LiCN$_4$H$_2$O (P$\bar{1}$), 2D slab, 2L by r²SCAN+D3(BJ) => cleavage energy 0.7 J/m²